| compound | symmetry | system | theory | remark | result |
|---|---|---|---|---|---|
| amorphous InGaZnO4 of low density (4.75 g/cm³) | - | In atom (bonded to 5 O; 3.48 Å from the defect) at an O vacancy holding two H (charge 0; as two H on metals; the missing O was bonded to 1 In and 3 Zn; nearest metals Zn at 1.9 Å, In at 2.0 Å, Zn at 2.1 Å, Zn at 2.9 Å and Zn at 3.1 Å) | r²SCAN | such values missed their lab check, which had only other elements; a learned potential made the glass | quadrupole coupling C_Q of ¹¹⁵In 241 MHz; field-gradient asymmetry η 0.82 |
| gas-phase ion-pair dissociation e⁻ + LuI2 → LuI⁺ + I⁻ + e⁻ | - | - | r²SCAN-D4//ωB97X-D3(BJ) | not checked against measurements | thermochemical threshold energy at 0 K 7.14 eV |
| two-atom system of uncharged S and Ar in free space | - | lowest-lying state found, measured from the free-atom dissociation limit | scalar-relativistic r²SCAN | not checked against measurements | interaction energy (0.45 Å apart) 939.1 eV; interaction energy (0.5 Å apart) 704.4 eV; interaction energy (0.6 Å apart) 428.4 eV; interaction energy (0.7 Å apart) 281.8 eV; interaction energy (0.8 Å apart) 191.5 eV; interaction energy (0.9 Å apart) 127.9 eV |
| the gas-phase reaction Rh(dmap)3 + NH3 → Rh(NH2)(dmap)2 + Hdmap | - | dmap: 1-dimethylamino-2-propoxo | r²SCAN-D4//PBE0-D3(BJ) | not checked against measurements | reaction enthalpy at 298 K 68.1 kJ/mol |
| bare Mo(110) | - | bis(ethylbenzene)molybdenum adsorbed on a full inhibitor layer of ethanol (bound by EtOH → C2H5O* + ½ H2; 5.9 per nm²), less one molecule per cell,, 1.54 nm² cell | optB88-vdW//r²SCAN+rVV10 | not checked against measurements; the reference layer relaxed to a lower form | molecular adsorption energy (negative if bound) -0.93 eV |
| gas-phase reaction CrO2Et2 → CrO2HEt + C2H4 | - | - | CCSD(T)//ωB97M-V | not checked against measurements | activation enthalpy at 298 K (one step) 125.6 kJ/mol |
| H:InP(001)-2×2 | - | reaction Mg(C5H5)2(g) + H* → MgC5H5* + C5H6(g) (exchange with a surface group; the molecule's C atom bonds to the surface group's H atom, and the rest of the molecule stays on the surface) at a surface P atom, one H adsorbed on each dimer, 1.39 nm² slab cell | transition-state theory on ωB97M-V//r²SCAN+rVV10 | not checked against measurements; the products lie above the transition state | log10 of the rate constant of crossing the barrier in s⁻¹ (from the adsorbed state, 400 °C) 5.0; log10 of the rate constant of crossing the barrier in s⁻¹ (from the adsorbed state, 550 °C) 6.4; log10 of the rate constant of crossing the barrier in s⁻¹ (from the adsorbed state, 700 °C) 7.4 |
| CdTe | No. 216 | anti-phase boundary on the (110) plane, translated parallel to the fault from the ideal position, 10×10²⁰ valence-band holes per cm³ | LDA on r²SCAN geometries | not checked against measurements | fault energy 734 mJ/m² |
| solid Ti(C5H12N3)2(C5H5)Cl (C5H12N3 has SMILES CN(C)C(=[N-])N(C)C) | - | molecular solid crystallizing in P21/c, primitive cell containing 4 formula units | rev-vdW-DF2 | - | mean Ti-Cl bond length 2.390 Å; mean Ti-N bond length 1.838 Å; mean Ti-C bond length 2.416 Å; shortest intermolecular C-H contact 2.61 Å; shortest intermolecular N-H contact 2.53 Å; shortest intermolecular H-H contact 2.08 Å |
| 3C-SiC (F-43m) with Al on 3.7% of the Si sites (1.8×10²¹ cm⁻³) | - | periodic array of neutral dopants, at the undoped r2SCAN lattice, no spin-orbit coupling | r²SCAN | not checked against measurements | band velocity relative to the undoped band's (corrected for the array's band folding, at the Fermi surface) 0.91; spectral weight kept by the unfolded band (at the Fermi surface) 85 %; share of the band on Al (at the Fermi surface) 3.5 %; share of the band on the replaced atom before doping (at the Fermi surface) 1.0 % |
| the gas-phase reaction [AlCl2Br]2 → 2 AlCl2Br | - | - | a collision-limit estimate on ωB97M(2)//PBE0-D3(BJ) | not checked against measurements | log10 of an upper bound on the high-pressure rate constant in s⁻¹ (200 °C) 5.5; log10 of an upper bound on the high-pressure rate constant in s⁻¹ (300 °C) 7.9; log10 of an upper bound on the high-pressure rate constant in s⁻¹ (400 °C) 9.6 |
| third TS of the aqueous GeCl3-OGeH3 + HF reaction (Ge-O bond-breaking pathway, cluster model of GeO2) | - | 3 further explicit waters, etchant at 1 mol/L, associative path; at this point: Ge-O breaks and H transfer | ωB97M-V/SMD//B3LYP-D4 | - | Ge-O Wiberg bond order (bond to the leaving group) 0.04; intrinsic atomic orbital charge on the central Ge 1.32 e; intrinsic atomic orbital charge on the leaving O -0.81 e |
| the gas-phase dissociative electron attachment e⁻ + HfCl2Br → HfClBr⁻ + Cl | - | - | ωB97M-V//ωB97X-D3(BJ) | not checked against measurements | thermochemical threshold energy at 0 K 3.74 eV |
| zinc-blende SiGe | - | vacant Si site, an ordered alloy, charge -3, spin 1/2, about C2v symmetry, nucleus: Si with 4 Ge at 2.40 to 2.42 Å, 6.32 Å from the atom with the most spin, mean of 2 alike | HSE06 | the isotropic part lacks core polarization | isotropic ²⁹Si hyperfine coupling a -11.5 MHz; axial ²⁹Si hyperfine coupling b (A∥ = a + 2b) -2.19 MHz |
| organosilicate glass (SiCOH) with 25% of its bridges as Si-CH2-Si (Si32C16O48H32 model) | - | one NH3 molecule, guest in the most stable position of one cell, its centre 2.43 Å from the nearest atom of the empty glass, nearest guest–host pair H–O at 2.31 Å | r²SCAN on r²SCAN+rVV10 geometries | not checked against measurements; the glass is a bond-switching model | solution energy (from the free gas, negative if bound) -0.29 eV |
| gaseous InH2(py) | - | name: dihydrido(pyridine)indium | ωB97M-V//ωB97X-D3(BJ) | not checked against measurements | adiabatic ionization energy 5.16 eV |
| [SnCl3(OH)(H2O)2] = [SnCl3(OH)2(H2O)]⁻ + H⁺ in aqueous solution | - | - | DLPNO-CCSD(T)/CBS//B3LYP-D4 plus ωB97M-V/SMD solvation with no outer waters and a literature proton hydration energy | the same calculation in ωB97M-V/SMD missed its lab check; the method's mean absolute error on like measurements is 4.4 log units | pKa at 25 °C 1.9 |
| Rh2Si | No. 62 | (102) face, outer planes as cut: Si/Rh/Rh/Rh at depths of 0.0/0.2/0.7/1.1 Å, axes: 5.5 × 3.9 × 7.4 Å | r²SCAN+rVV10//rev-vdW-DF2 | not checked against measurements | surface energy (at mid-range chemical potentials) 3.02 J/m2 |
| germanium Ge-Ge bond oxidation (aqueous, oxidizer H2O2, cluster model GeF3-GeH3) | - | extra explicit H2O: 3, etchant: 1 mol/L, reaction type: multistep oxidation | ωB97M-V/C-PCM//B3LYP-D4 | this method missed its lab check; B3LYP-D4 and ωB97M-V disagree, so the saddle may be misplaced; ωB97M-V's barriers for Ge and SiGe are far above those from measured etch rates | Gibbs energy barrier at 25 °C (largest rise from the reactants or any minimum reached first) 82.6 kJ/mol; log10 of the Eyring rate per bond in s⁻¹ (25 °C, 1 mol/L of etchant) -1.7 |
| TiC | Fm-3m | interstitial B, most stable site, B next to 4 C and 4 Ti | r²SCAN | - | shortest B-C distance 1.74 Å; shortest B-Ti distance 2.11 Å; distance of B from the nearest ideal Ti site 1.88 Å |
| w-AlN with 8.33% In on the cation sublattice, ordered as complete columns parallel to c | - | no applied stress, Al44In4N48 supercell, polarity inversion in 48 f.u. via the lowest-energy unconstrained route found | r²SCAN | not checked against measurements | switching barrier 88.9 meV per formula unit |
| GeH(GeH3)(SiH3)-SiH3 + HO2⁻ reaction in aqueous solution (Ge–Si bond oxidation, SiGe cluster model) | - | 1 M etchant, 3 extra explicit solvent waters, competing path to the lowest found, oxidation in multiple steps | LC-ωPBE-D3(BJ)/SMD//B3LYP-D4 | this method missed its lab check; ωB97M-V's barriers for Ge and SiGe are far above those from measured etch rates | Gibbs energy barrier at 25 °C (largest rise from the reactants or any minimum reached first) 79.7 kJ/mol |
| Sc-doped m-ZrO2 (P21/c), 12.5 cat% Sc, with 3.12% compensating O vacancies | - | no applied stress, one SQS realization with cell contents Zr28Sc4O62 | r²SCAN | not checked against measurements | shortest edge of the pseudocubic cell 5.168 Å; middle edge of the pseudocubic cell 5.201 Å; longest edge of the pseudocubic cell 5.323 Å |
| La-doped anatase TiO2 with 2 La substituting for Ti and 1 oxygen vacancy per 24 formula units | - | minimum-energy arrangement among those tried, cell and ions relaxed to zero stress, Pmm2, a ≤ b along the undistorted anatase axes | PBEsol | the same calculation in r2SCAN+rVV10 missed its lab check; the anatase cell is partly reconstructed; the cell is polar, so this may be a frozen ferroelectric's response | soft-mode frequency along a 163 cm-1; soft-mode frequency along b 39 cm-1; soft-mode frequency along c 269 cm-1; soft-mode share of the ionic permittivity along a 0.12; soft-mode share of the ionic permittivity along b 0.10; soft-mode share of the ionic permittivity along c 0.17 |